Simulation summary

crystal & system & functional & mean yttrium–phosphoryl oxygen bond length [Å] & average Y–OH bond length [Å] & average yttrium–water bond length [Å] & count of donated hydrogen bonds to outer-sphere water & number of hydrogen bonds accepted from outer-sphere water molecules \\
\hline
[Y(C₂H₅O₇P₂)(OH)(H₂O)₆]⁻ in aqueous solution & dodecahedral, singlet, ligand bound by 1 phosphoryl O, protonated at alcohol O and phosphoryl O; ligand, in any protonation state: 1-hydroxyethane-1,1-diphosphonate & B3LYP-D4/C-PCM with 12 explicit outer waters & 2.221 & 2.270 & 2.462 & 6 & 12 \\